DFT results

Within r²SCAN+rVV10, MnVCo6Ga4 (space group C2/m) (remark: doubtful) is found to have a formation energy from the elements of -0.25 eV/atom. Within HSE06, KP₃ (space group I4/mcm) (on the lattice of RbP3) is found to have a calculated bandgap of 1.87 eV. Hf₂CuAs₃ (space group P4̄m2) was studied in PBEsol, where its near-Fermi-level density of states (DOS, window half-width ≈ 0.2 eV) equals 0.385 states/eV per atom. PbSnZn₂Sb₄ (space group I4̄) (at 1.5 GPa) was studied in optPBE-vdW, where its near-Fermi-level density of states (DOS, window half-width ≈ 0.2 eV) equals 0.094 states/eV per atom.